Simulation summary

formula	system	method	remark	quadrupole coupling C_Q of ¹¹⁵In [MHz]	field-gradient asymmetry η
InGaZnO4 quenched into the amorphous state at 270 K ps⁻¹	In atom (with a share of the trapped electrons; neighbours O at 2.16, 2.19 and 2.19 Å; nearest metal In at 2.85 Å; 2.6 Å from the defect) at interstitial H (charge -1; as a hydroxyl; nearest metals Ga at 2.2 Å, In at 2.6 Å, In at 2.6 Å, Zn at 2.9 Å and In at 3.4 Å)	LAK on r²SCAN geometries	such values missed their lab check, which had only other elements; a learned potential made the glass; it may ionize in a larger cell; metals trap two of the electrons, and in HSE06 such forms are almost never as stable as charge +1	260	0.54